DFT results

RbAl(SO4)2 (space group C2/m) was studied in r2SCAN shifted to the HSE06 gap, where its n (E ∥ a, λ = 589 nm) equals 1.55, its RI at 589 nm (along b) equals 1.55 and its refractive index along c* at a wavelength of 589 nm equals 1.57. Within r2SCAN+rVV10 shifted to the HSE06 gap, NH4SCN (space group No. 14) is found to have a principal refractive index at 589 nm (24° from a) of 1.59, a RI at 589 nm (17° from the c axis) of 1.89 and a RI at 589 nm (along b) of 1.90. In experiments on it, the refractive index is 1.692 (at 589 nm, greatest principal value, 298 K). Rb2CdZnCl6 (rubidium cadmium zinc chloride) (space group No. 148) was studied in r2SCAN+rVV10 shifted to the HSE06 gap, where its ordinary refractive index at 589 nm equals 1.83 and its index of refraction along c at a wavelength of 589 nm equals 1.82. Within r2SCAN+U shifted to the HSE06 gap, NiSeO4·H2O (space group No. 15) is found to have a RI at 589 nm (3° from the c axis) of 1.74, a RI at 589 nm (along b) of 1.77 and a refractive index at 589 nm nearly parallel to a* of 1.81. Li2HgCdF6 (space group Cm) was studied in r2SCAN shifted to the HSE06 gap, where its RI at 589 nm (along b) equals 1.63, its refractive index at 589 nm nearly parallel to a* equals 1.65 and its RI at 589 nm (9° from the c axis) equals 1.68. Within r2SCAN+rVV10 shifted to the HSE06 gap, K2AsP2 (space group No. 69) is found to have a n (E ∥ a, λ = 589 nm) of 2.51, a RI at 589 nm (along b) of 1.94 and an index of refraction along c at a wavelength of 589 nm of 4.47. Within r2SCAN+rVV10 shifted to the HSE06 gap, AgHgCl (silver mercury chloride) (space group No. 31) is found to have a n (E ∥ a, λ = 589 nm) of 1.04, a RI at 589 nm (along b) of 2.86 and an index of refraction along c at a wavelength of 589 nm of 1.68. NiFeSnO4 (nickel iron tin oxide) (space group No. 74) was studied in r2SCAN+U shifted to the HSE06 gap, where its n (E ∥ a, λ = 589 nm) equals 2.04, its RI at 589 nm (along b) equals 2.09 and its index of refraction along c at a wavelength of 589 nm equals 2.10. Within r2SCAN+rVV10 shifted to the HSE06 gap, C18H24CuN12O10V2 (space group No. 2) is found to have a refractive index at 589 nm in a direction 45° from the b axis of 1.69, a principal refractive index at 589 nm (43° from a) of 1.74 and a RI at 589 nm (17° from the c axis) of 1.75. Ag2PuO4 (silver plutonium oxide) (space group No. 10) was studied in r2SCAN shifted to the HSE06 gap, where its RI at 589 nm (19° from the c axis) equals 2.18, its principal refractive index at 589 nm (46° from a) equals 2.34 and its RI at 589 nm (along b) equals 3.54. C28H24Cd2N6O12 (space group P-1) was studied in r2SCAN+rVV10 shifted to the HSE06 gap, where its principal refractive index at 589 nm (26° from a) equals 1.56, its RI at 589 nm (14° from the c axis) equals 1.97 and its refractive index at 589 nm in a direction 43° from the b axis equals 2.18. CaFe3O5 (space group Cmcm) was studied in r2SCAN+U shifted to the HSE06 gap, where its n (E ∥ a, λ = 589 nm) equals 2.51, its RI at 589 nm (along b) equals 2.79 and its index of refraction along c at a wavelength of 589 nm equals 2.44.